When amorphous 75.1SiO$_{2}$·15.6Al$_{2}$O$_{3}$·9.2TiO$_{2}$ is calculated with HSE06 hybrid DFT (remark: a learned potential made the glass), the calculated gap with tail states is 4.615 eV.
We ran HSE06 hybrid DFT on amorphous Si$_{0.72}$Sc$_{0.15}$Ti$_{0.07}$Ta$_{0.06}$O$_{1.039}$N$_{0.61}$ (remark: a learned potential made the glass) and found that its calculated gap with tail states is 3.348 eV.
When amorphous Si$_{0.69}$La$_{0.25}$Sr$_{0.06}$O$_{1.024}$N$_{0.527}$ is calculated with HSE06 hybrid DFT (remark: a learned potential made the glass), the calculated gap with tail states is 4.361 eV.
We ran HSE06 hybrid DFT on amorphous Si$_{0.95}$Ti$_{0.05}$O$_{1.217}$N$_{0.522}$ (remark: a learned potential made the glass) and found that its calculated gap with tail states is 3.361 eV.
We ran HSE06 hybrid DFT on amorphous 49.3Al$_{2}$O$_{3}$·50.7SiO$_{2}$ (remark: a learned potential made the glass) and found that its calculated gap with tail states is 5.548 eV.
When amorphous Si$_{0.82}$Y$_{0.18}$O$_{0.955}$N$_{0.637}$ is calculated with HSE06 hybrid DFT (remark: a learned potential made the glass), the calculated gap with tail states is 4.412 eV.
When amorphous Al$_{0.59}$Si$_{0.41}$O$_{0.87}$N$_{0.556}$ is calculated with HSE06 hybrid DFT (remark: a learned potential made the glass), the calculated gap with tail states is 3.993 eV.
When amorphous Si59Ta23Sc18 oxynitride with 25% N is calculated with HSE06 hybrid DFT (remark: a learned potential made the glass), the calculated gap with tail states is 3.904 eV.